formula; space group; system; theory; remark; result
Ba2N2H; C2/c; (001) plane strained biaxially by -1%; DFT (r2SCAN); without LO-TO splitting; top zone-centre optical mode 1312 cm⁻¹
Hf3GeC; Cmcm; -; DFT (PBEsol); -; bulk modulus B 168 GPa